Mo₂C (Pbcn), point defect Oᵢ, in 1 bar H₂O + 1 bar H₂, provided no compound precipitates by RPBE on rescaled r2SCAN geometries (remark: not checked against measurements; the lowest interstitial has a host atom off its site, which may take a high barrier to reach; in the undisturbed crystal it would dissolve less, bind to vacancies more strongly and perhaps move faster) → log10 of the oxygen solubility (atoms per host atom) at 100 °C -34.3, log10 of the oxygen solubility (atoms per host atom) at 400 °C -20.1, log10 of the oxygen solubility (atoms per host atom) at 800 °C -13.4
NiSi (Pnma), point defect Oᵢ, 1 bar O₂ atmosphere, in the absence of compound formation by r2SCAN+rVV10 on rescaled r2SCAN geometries (remark: not checked against measurements) → log10 of the oxygen solubility (atoms per host atom) at 100 °C -4.4, log10 of the oxygen solubility (atoms per host atom) at 400 °C -4.5, log10 of the oxygen solubility (atoms per host atom) at 800 °C -4.5
NiSi₂ (Fm3̄m), point defect Oᵢ, 1 bar O₂ atmosphere, in the absence of compound formation by RPBE on rescaled r2SCAN geometries (remark: not checked against measurements; beyond the dilute limit, so only a formal value) → log10 of the oxygen solubility (atoms per host atom) at 100 °C 4.4, log10 of the oxygen solubility (atoms per host atom) at 400 °C 0.6, log10 of the oxygen solubility (atoms per host atom) at 800 °C -1.1